Calculated properties

Task: estimate the r2SCAN meta-GGA result for Ba2LaInO5 [Cmc21, No. 36].
Answer: shear modulus 35.1 GPa, E-modulus 92.3 GPa, Poisson's ratio 0.31, ρ_calc 6.39 g cm⁻³, bulk modulus 75.2 GPa and Ranganathan–Ostoja-Starzewski anisotropy index 0.91

Q: What does r2SCAN meta-GGA give for VPd4Cu [Pmmm, No. 47]?
A: The shear modulus is 61.2 GPa, the E-modulus is 165 GPa, the Poisson's ratio is 0.35, the ρ_calc is 10.6 g cm⁻³, the bulk modulus is 177 GPa and the Ranganathan–Ostoja-Starzewski anisotropy index is 1.5.

Task: estimate the r2SCAN meta-GGA result for TiPt5Zn2 [I4/mmm, No. 139].
Answer: shear modulus 86.5 GPa, E-modulus 230 GPa, Poisson's ratio 0.33, ρ_calc 16.4 g cm⁻³, bulk modulus 222 GPa and Ranganathan–Ostoja-Starzewski anisotropy index 0.66

Q: What does r2SCAN meta-GGA give for Pd4Cu3Al [I4/mmm, No. 139]?
A: The shear modulus is 53.8 GPa, the E-modulus is 146 GPa, the Poisson's ratio is 0.36, the ρ_calc is 10 g cm⁻³, the bulk modulus is 176 GPa and the Ranganathan–Ostoja-Starzewski anisotropy index is 3.9.

Task: estimate the r2SCAN meta-GGA result for ScNi4In8 [I4/mmm, No. 139].
Answer: shear modulus 41.0 GPa, E-modulus 108 GPa, Poisson's ratio 0.32, ρ_calc 8.40 g cm⁻³, bulk modulus 98.6 GPa and Ranganathan–Ostoja-Starzewski anisotropy index 0.18

Q: What does r²SCAN+U give for SrFe12O19 [P63/mmc]?
A: The shear modulus is 75.0 GPa, the E-modulus is 198 GPa, the Poisson's ratio is 0.32, the ρ_calc is 5.07 g cm⁻³, the bulk modulus is 181 GPa and the Ranganathan–Ostoja-Starzewski anisotropy index is 0.08.
Experiment gives it a Young's modulus of 180 GPa (ceramic, 296 K), a Poisson's ratio of 0.28 (ceramic, 296 K) and a density of 5.11 g/cm³ (M-type hexagonal ferrite, single crystal, flame-fusion crystal, SrO:Fe2O3 1:5.8, 4% Fe2+).

Task: estimate the r2SCAN meta-GGA result for Ir2InB2 [I4/mmm, No. 139].
Answer: shear modulus 71.9 GPa, E-modulus 192 GPa, Poisson's ratio 0.34, ρ_calc 13.7 g cm⁻³, bulk modulus 198 GPa and Ranganathan–Ostoja-Starzewski anisotropy index 0.26

Task: estimate the r²SCAN+rVV10 result for As5Se8 [F-43m, No. 216].
Answer: shear modulus 7.1 GPa, E-modulus 20.0 GPa, Poisson's ratio 0.41, ρ_calc 4.99 g cm⁻³, bulk modulus 38.4 GPa and Ranganathan–Ostoja-Starzewski anisotropy index 0.77